First-principles data

Compound, Space group, Case, Method, Remark, Result
Al₆RhIr₃, P3m1, "neutral aluminum vacancy (V_Al) (site 3 of 6), 30-atom supercell, referenced to the pure elements", DFT-LDA, doubtful: it includes the strain energy of another functional's geometry, formation energy 3.73 eV
InKSbH, R3m, -, HISS, -, average electron effective mass 0.11 m₀
MnCr₂V, F4̄3m, "neutral manganese vacancy (Vac_Mn), 32-atom supercell, referenced to the pure elements", GGA-PBEsol, -, formation energy 2.96 eV
Ba₂PN₃ (110) surface, Cmcm, t_film = 16.4 Å, TASK, -, IP 1.87 eV
Ga4AlN2As3, R3m, "(11-20) surface, 5.5 Å film", HSE, -, IP 5.49 eV
RhPd5, Cmmm, -, PET-OMAD-S (machine-learned potential), -, cell volume per atom 14.4 Å³ per atom
Sc₃SiS₂, Immm, "neutral hydrogen interstitial defect (Hᵢ), supercell size: 30 atoms", SOGGA, -, DOS within ~0.4 eV of EF 0.338 states/eV per atom
TiCdTeO₆, P312, "neutral oxygen vacancy (V_O), supercell size: 27 atoms", r2SCAN+rVV10, -, calculated largest energy gap near the Fermi level 2.271 eV; calculated HOMO-LUMO gap 2.271 eV
ordered W₀.₂₅Mo₀.₇₅Ru (112̄0) surface, P6̄m2, t_film = 5.5 Å, AM05, -, WF 3.99 eV
Ba3W2O9, R-3c, "Te substituting for W, 1 in 4", r²SCAN, -, lattice parameter a 10.16 Å; lattice constant c 14.08 Å; mean dopant–neighbour distance over the 3 closest atoms 1.878 Å; relative variation of the volume per atom 0.727 %
Ga₄Ag₂Sc₃, C2/m, -, SevenNet-l3i5 (machine-learned potential), -, lowest optical-branch frequency at the BZ center (negative for an imaginary mode) 38.18 cm-1
Sr2MgAu4Ge3, P-4m2, "Ni substituting for Au (site 1 of 3), 1 in 16", HSE, -, ΔE_sub 0.18 eV
Zn2GeSi2O8, C2/m, "Sb substituting for Si, 16.7% Sb", r²SCAN, -, lattice parameter a 12.25 Å; cell parameter along the b axis 2.861 Å; lattice constant c 9.449 Å; mean dopant–neighbour distance over the 6 closest atoms 2.115 Å; relative variation of the volume per atom 3.125 %
SnPd₂U₂ (100) surface, P4/mbm, t_film = 7.4 Å, r²SCAN, doubtful: it includes the strain energy of another functional's geometry, surface energy per unit area 1.35 J m-2
Ga₄Ag₆Ca, P6̄m2, "silver-site lead (Pb_Ag) (10-fold site), substitution level 1/18", r2SCAN+rVV10, -, DOS within ~0.4 eV of EF 0.318 states/eV per atom
FeSi-type AlPt, -, "platinum-site manganese (Mn_Pt), 6.25% Mn-doped", GGA-PBEsol, -, lattice parameter a 4.869 Å; mean dopant–neighbour distance over the 7 closest atoms 2.649 Å; relative variation of the volume per atom 0.039 %